Computed values

When the S_O–Ti_Hf center in monoclinic HfO₂ (P2₁/c) (charge +1, spin 1/2, on the O site with 3 Hf at a mean 2.08 Å, about C1 symmetry, nucleus: Ti with 6 O at 1.87 to 2.45 Å and 1 S at 2.32 Å, part of the defect, 2.32 Å from the atom with the most spin) is calculated with HSE (remark: transition-metal guests' couplings missed their lab check; this charge is never the stable one), the principal ⁴⁷Ti hyperfine value (smallest in size) is -0.60 MHz, the principal ⁴⁷Ti hyperfine value (middle in size) is 0.98 MHz, the principal ⁴⁷Ti hyperfine value (largest in size) is 1.72 MHz and the core-polarization part of the isotropic ⁴⁷Ti hyperfine coupling is 0.66 MHz.
We ran HSE on Ge on Ga's site next to Ti on Ga's site in β-Ga2O3 (C2/m) (charge +1, spin 1/2, on the Ga site with 4 O at a mean 1.84 Å and the Ga site with 6 O at a mean 2.00 Å, about C1 symmetry, nucleus: Ti with 6 O at 1.96 to 2.13 Å, part of the defect and with the most spin) (remark: transition-metal guests' couplings missed their lab check; much of the isotropic part may be the PAW potential's error; the orbital term is left out, and may be large) and found that its principal ⁴⁷Ti hyperfine value (smallest in size) is 21.5 MHz, its principal ⁴⁷Ti hyperfine value (middle in size) is 29.8 MHz, its principal ⁴⁷Ti hyperfine value (largest in size) is 78.5 MHz and its core-polarization part of the isotropic ⁴⁷Ti hyperfine coupling is 61.0 MHz.
We ran HSE on the Ti_Al–Zr_Al center in AlN (charge 0, spin 1, about Cs symmetry, nucleus: Ti with 4 N at 1.99 to 2.10 Å, part of the defect and with the most spin) (remark: transition-metal guests' couplings missed their lab check; the ground state is unsure; much of the isotropic part may be the PAW potential's error; the orbital term is left out, and may be large) and found that its principal ⁴⁷Ti hyperfine value (smallest in size) is 8.56 MHz, its principal ⁴⁷Ti hyperfine value (middle in size) is 20.9 MHz, its principal ⁴⁷Ti hyperfine value (largest in size) is 21.7 MHz and its core-polarization part of the isotropic ⁴⁷Ti hyperfine coupling is 29.6 MHz.
We ran HSE on the F_O–Ti_Hf center in HfZrO₄ (Pc) (polar orthorhombic phase, Hf and Zr in alternate (001) planes, charge +2, spin 1/2, on the O site with 1 Hf and 2 Zr at a mean 2.11 Å, about C1 symmetry, nucleus: Ti with 6 O at 1.88 to 2.11 Å and 1 F at 2.44 Å, part of the defect, 2.1 Å from the atom with the most spin) (remark: transition-metal guests' couplings missed their lab check; much of the isotropic part may be the PAW potential's error; the orbital term is left out, and may be large) and found that its principal ⁴⁷Ti hyperfine value (smallest in size) is 4.15 MHz, its principal ⁴⁷Ti hyperfine value (middle in size) is 4.51 MHz, its principal ⁴⁷Ti hyperfine value (largest in size) is 5.02 MHz and its core-polarization part of the isotropic ⁴⁷Ti hyperfine coupling is -2.15 MHz.
When the Ta_Ti defect in rutile TiO₂ (charge 0, spin 1/2, about C2v symmetry, nucleus: Ti with 6 O at 1.86 to 2.03 Å, 2.86 Å from the atom with the most spin, the higher in isotropic coupling's size of 2 such) is calculated with HSE (remark: hardly checked against measurements for such a metal; the defect's images may have set the spin's place; much of the isotropic part may be the PAW potential's error; the orbital term is left out, and may be large), the principal ⁴⁷Ti hyperfine value (smallest in size) is -0.67 MHz, the principal ⁴⁷Ti hyperfine value (middle in size) is 1.64 MHz, the principal ⁴⁷Ti hyperfine value (largest in size) is 3.16 MHz and the core-polarization part of the isotropic ⁴⁷Ti hyperfine coupling is 4.38 MHz.